Calculated properties

Compound; Case; experiment; Method; Calculated band gap [eV]
willemite-II silicon nitride; +2% (001) biaxial strain; unstrained Si3N4 (amorphous): band gap 5.0 eV (298 K); GFN1-xTB (tight binding); 4.36